Calculated properties

Ca4N2S in Cmcm by r²SCAN+rVV10 -> modulus of elasticity in shear 42 GPa, tensile modulus 106 GPa
Y2SiSe in Cmcm by r²SCAN+rVV10 -> volume 22.7 Å3/atom
KRbSiO3 in Ama2, (013) slab by r²SCAN -> γ_surf 0.39 J/m^2
Nd2NiMnO6 in P21/c by r²SCAN+U -> spin-spiral stabilization energy relative to the most stable collinear configuration 0.0 meV per magnetic atom, fraction of the spin-twist energy cost canceled by competing exchange interactions 25 %, angular deviation δθ from collinearity for the nearest twisted spin pair in the magnetic spiral 0.00 deg, spin-spiral twist rate q 0 ° per nm